First-principles data

the gas-phase dissociation GaCl2(NMe2) → GaCl(NMe2) + Cl was studied in B2GP-PLYP-D3(BJ)//ωB97X-D3(BJ) (remark: not checked against measurements), where its dissociation energy at 0 K equals 4.33 eV. Within CCSD(T)//ωB97X-D3(BJ), the dissociation of BH<sub>3</sub>(AsH<sub>3</sub>) into BH<sub>2</sub>(AsH<sub>3</sub>) and H in the gas phase (remark: not checked against measurements) is found to have a dissociation energy at 0 K of 4.04 eV.